Simulation summary

an O vacancy near the o-HfO$_2$(100)/a-SiO$_2$ interface (distance into orthorhombic HfO$_2$ from interface 1: 1.8 Å, site with 3 Hf bonds) was studied in DFT-r2SCAN (remark: one site in one model; shallow levels aren't counted; the defect moves or rebonds away from this site), where its q$_{stable}$ at E$_F$ = E$_{VBM}$ of orthorhombic HfO$_2$ equals 2 e and its stable charge state with the Fermi level at the CBM of orthorhombic HfO$_2$ equals -2 e.